Simulation summary

[VASP (PBEsol with hybrid band edges)] BAs containing 10^18.8 Be atoms/cm³, grown at 865 °C and anion richness 0.5 (0 = anion-poor, 1 = anion-rich) (remark: in holes, at the solubility limit): log₁₀(doping limit/cm⁻³) = 19.13
[r2SCAN] CsPb4LaF12 [C2]: ρ = 6.74 g/cc, E_compound − E_competing phases = 20 meV per atom, cohesive energy Ec = 4.48 eV/atom
[r2SCAN+rVV10] PbSiTeO6 [P312]: heat of formation = -1.82 eV/atom
[r2SCAN] Ba2YNbO6 [Fm-3m]: magnetization M = 0.00 μB/atom
[r2SCAN] HfZr2Ga5Bi2(001) surface [I4/mmm]: E_vac − EF = 4.43 eV
[HSE06] TlTmTe2 [R-3m] (remark: 4f levels left out): calculated E_gap = 0.96 eV
[r2SCAN+rVV10] delafossite CuGaO2 [R-3m]: heat of formation = -1.54 eV/atom
[our DFT code (r2SCAN)] Cu2O containing 10^15 Sr atoms/cm³, grown at 1100 °C and anion richness 0 (0 = anion-poor, 1 = anion-rich): common logarithm of the compensating charge per cubic centimetre = 17.31
[r2SCAN] La2ON [P4/mmm]: heat of formation = -2.35 eV/atom
[a hydrogen-like model (on r2SCAN+rVV10's band mass)] PbTiO3 [R-3], Al substitutional on Ti: acceptor ionization energy = 0.02 eV, deepest defect energy level (above the VBM or below the CBM, whichever is closer) = 0.02 eV
[r2SCAN] chalcopyrite BeCN2: heat of formation = -0.46 eV/atom
[r2SCAN+rVV10] CsZnP [P6_3/mmc]: mean atomic volume = 27.7 Å3/atom